Calculations on H_i in molybdenum nitride (MoN) [Pnma] (lowest-energy site, H coordinated by 3 Mo and 4 N) with r2SCAN yield a shortest hydrogen-molybdenum distance of 1.68 Å, a shortest hydrogen-nitrogen distance of 1.86 Å and a shortest distance from H to any Mo site of the undistorted host lattice of 1.64 Å.

With r2SCAN, we obtain for H at the symmetric Σ9 (221)[1-10] tilt GB in Mo (bcc) (interstitial dopant, areal concentration 3.36×10¹⁸ m⁻²) a shortest hydrogen-molybdenum distance of 1.92 Å, a hydrogen solute charge by Bader partitioning of -0.49 e and a normal expansion relative to the clean grain boundary of 0.07 Å.